DFT results

According to r2SCAN meta-GGA, Ti substituting for Sc (site 3 of 5) in Sc5InGaN7 (R3m) (6.67% Ti) has a computed width of the largest electronic gap close to EF of 0.585 eV and a computed occupied-unoccupied gap of 0.000 eV.
According to HISS, the (100) facet of orthorhombic K2O4PTl (Imm2) (d_slab = 5.7 Å) has an ionisation energy of 4.6 eV.